r²SCAN on r²SCAN+rVV10 geometries gives intact adsorbed InCl3 on am-SiO2 with a surface OH concentration of 4.1 per nm² (0.69 nm⁻² coverage) (remark: one small patch, and a learned potential made the glass; the surface is metastable, as it has a lower form) an adsorption-induced vacuum level shift ΔE_vac (relative to the surface without adsorbate) of 0.38 eV. r²SCAN on r²SCAN+rVV10 geometries predicts that intact adsorbed octafluorocyclobutane on HfO2(-111) (monoclinic, clean surface) (0.76 nm⁻² coverage) has an adsorption-induced vacuum level shift ΔE_vac (relative to the surface without adsorbate) of -0.35 eV. r²SCAN on r²SCAN+rVV10 geometries gives intact adsorbed AlMe3 on clean MgO(100) (0.71 nm⁻² coverage) an adsorption-induced vacuum level shift ΔE_vac (relative to the surface without adsorbate) of 0.48 eV. r²SCAN on r²SCAN+rVV10 geometries predicts that the adsorbed product of the step N-H* + MoO2Cl2 → N-MoO2Cl* + HCl on GaN(10-10) with one NH2 on each surface Ga atom and one H on each surface N atom (1.01 nm⁻² coverage) (remark: the product may have lower forms) has an adsorption-induced vacuum level shift ΔE_vac (relative to the surface without adsorbate) of 1.41 eV. r²SCAN on r²SCAN+rVV10 geometries gives the adsorbed product of the step O-H* + TaCl5 → O-TaCl4* + HCl on hydroxylated α-Al2O3(0001), with 15.3 bridging OH per nm² (coverage 0.73 per nm²) (remark: the product may have lower forms) an adsorption-induced vacuum level shift ΔE_vac (relative to the surface without adsorbate) of 1.68 eV. r²SCAN on r²SCAN+rVV10 geometries gives reacted hexafluoroacetylacetone (enol) (split into C5HF6O2 (with no bond to the surface) and H (on N)) on AlN(0001) with 0.75 ML NH2 and 0.25 ML NH3 together capping every top Al atom (1.00 nm⁻² coverage) (remark: the slab has an unscreened polarization field; other products may be lower) an adsorption-induced vacuum level shift ΔE_vac (relative to the surface without adsorbate) of 1.71 eV. r²SCAN on r²SCAN+rVV10 geometries predicts that intact adsorbed aniline on bare Ge(100), with buckled dimers (p(2×2)) (coverage 0.78 per nm²) has an adsorption-induced vacuum level shift ΔE_vac (relative to the surface without adsorbate) of -0.77 eV. r²SCAN on r²SCAN+rVV10 geometries gives the adsorbed product of the step HfCl3* → HfCl2* + Cl* (earlier: HfCl4 dissociates at its bond to Cl) on TiO2(101) (anatase, clean surface) (0.86 nm⁻² coverage) (remark: the product may have lower forms) an adsorption-induced vacuum level shift ΔE_vac (relative to the surface without adsorbate) of 0.97 eV.